Calculated properties

LAK ΔSCF on r²SCAN geometries run on amorphous oxide with a metal composition of In:Ga:Zn = 1:2:1, Zn atom (with a share of the trapped electrons; neighbours O at 2.00, 2.06 and 2.16 Å; nearest metal Zn at 2.53 Å; 6.23 Å from the defect) at interstitial H (charge -1; as a hydroxyl; nearest metals Ga at 2.5 Å, In at 2.7 Å, In at 3.0 Å, Ga at 3.1 Å and Zn at 3.1 Å) (remark: not checked against measurements; a learned potential made the glass; it may ionize in a larger cell; metals trap two of the electrons, and in HSE06 such forms are almost never as stable as charge +1; without the cell's charged background, about 0.2 eV higher per unit of positive charge) finished: Zn 2p BE shift vs. mean Zn BE of the defect-free film = -0.49 eV